Q: What does r²SCAN+rVV10 give for the Sn(110) (I41/amd)/SiB3(010) (Imma) interface (remark: this method failed a lab check: work of separation)?
A: The ideal work of separation (W_sep) is 2.13 J/m^2.

Q: What does r²SCAN+rVV10 give for the Pb(001)/TaSi2(0001) (C40 type) interface?
A: The separation work is 1.56 J/m^2, the work of adhesion (capped at twice the metal surface energy) is 0.93 J/m^2, the Young's contact angle is 0 ° and the metal–substrate distance is 2.43 Å.

Q: What does r²SCAN+rVV10 give for the Al(001)/BN(0001) (layered boron nitride structure) interface (remark: this method failed its lab check)?
A: The separation work is 0.30 J/m^2, the work of adhesion (capped at twice the metal surface energy) is 0.30 J/m^2 and the Young's contact angle is 139 °.
In the lab, Al on BN (cubic) shows a work of adhesion of 0.943 J/m² (polycrystal, liquid metal, high pressure high temperature contact, from solidified droplets, wetting angle).

Q: What does r²SCAN+rVV10 give for the Sr2GeSe4(100) (Ama2)/ScPtSb(110) (F-43m) interface?
A: The ideal work of separation (W_sep) is 1.04 J/m^2, the minimum atom–atom distance between film and substrate is 2.64 Å and the potential step due to the interface dipole is -0.77 eV.

Q: What does r²SCAN+rVV10 give for Al(001) on CaF2(111) (fluorite structure) (remark: this method failed a lab check: a work of adhesion's change between two substrates)?
A: The separation work is 0.35 J/m^2, the work of adhesion (capped at twice the metal surface energy) is 0.35 J/m^2 and the Young's contact angle is 135 °.

Q: What does r²SCAN+rVV10 give for Fm-3m ScSe(100) on P-6m2 WN(10-10)?
A: The ideal work of separation (W_sep) is 2.20 J/m^2, the minimum atom–atom distance between film and substrate is 2.05 Å and the Φ(film) − Φ(substrate) is -2.01 eV.

Q: What does r²SCAN+rVV10 give for C2/m Al2O3(100) on R3m InSe(0001)?
A: The ideal work of separation (W_sep) is 0.26 J/m^2, the minimum atom–atom distance between film and substrate is 3.18 Å and the potential step due to the interface dipole is 0.05 eV.

Task: estimate the r²SCAN+rVV10 result for the IrP3(100) (Im-3)/SrTiN2(001) (P4/nmm) interface.
Answer: ideal work of separation (W_sep) 1.29 J/m^2, minimum atom–atom distance between film and substrate 1.69 Å and potential step due to the interface dipole 2.85 eV

Q: What does r²SCAN+rVV10 give for the MoO2(100) (P42/mnm)/K2Se(111) (Fm-3m) interface (remark: this method failed a lab check: work of separation)?
A: The ideal work of separation (W_sep) is 0.48 J/m^2.

Task: estimate the r²SCAN+rVV10 result for P63/mmc WSe2(0001) on C2/c SnNb2O6(100).
Answer: ideal work of separation (W_sep) 0.22 J/m^2, minimum atom–atom distance between film and substrate 3.53 Å and potential step due to the interface dipole -0.01 eV

Task: estimate the r²SCAN+rVV10 result for the FePt(001) (P4/mmm)/Cu(100) (Fm-3m) interface.
Answer: ideal work of separation (W_sep) 3.72 J/m^2, minimum atom–atom distance between film and substrate 2.39 Å and Φ(film) − Φ(substrate) -0.22 eV

Q: What does r²SCAN+rVV10 give for P63/mmc BN(0001) on C2/c CaGa4O7(20-1)?
A: The ideal work of separation (W_sep) is 0.29 J/m^2, the minimum atom–atom distance between film and substrate is 2.38 Å and the potential step due to the interface dipole is -0.99 eV.